{"compound": "Ti2N", "space_group": "P-3m1", "method": "PBEsol", "remark": "without LO-TO splitting", "highest Γ-point phonon frequency [cm^-1]": 592}
{"compound": "CdTe", "system": "at 3 gigapascals", "measured": "CdTe (F-43m) at ambient pressure: density = 5.85 g/cm³ (300 K); CdTe (zincblende, F-43m) at ambient pressure: a = 6.48 Å (300 K)", "method": "PBE", "cell parameter a [angstrom]": 6.468, "ρ [g cm⁻³]": 5.893, "avg. NN distance rNN [angstrom]": 2.801, "average distance from the Cd site to its 4 nearest neighbors [angstrom]": 2.801}
{"compound": "Ti3VO8", "space_group": "Cm", "method": "r2SCAN", "cell parameter a [angstrom]": 12.21, "b-axis length [angstrom]": 3.741, "c [angstrom]": 6.513, "ρ [g cm⁻³]": 3.767, "avg. NN distance rNN [angstrom]": 1.838, "angle between the a and c axes of the conventional cell [degrees]": 107.0}
{"compound": "Ge15C", "space_group": "Amm2", "method": "PBE", "density of states within about 0.4 eV of the Fermi energy [states/eV per atom]": 0.084}